Task: estimate the r²SCAN result for amorphous Ta–Nb–Zr–Y–O (11.6 at.% Ta, 9.1 at.% Nb, 6.7 at.% Zr, 3 at.% Y and 69.6 at.% O) (remark: a learned potential made the glass).
Answer: static relative permittivity 20.2

Q: What does r²SCAN give for amorphous Ti–Pb–O (30.3 at.% Ti, 4.5 at.% Pb and 65.2 at.% O) (remark: a learned potential made the glass)?
A: The static relative permittivity is 28.9.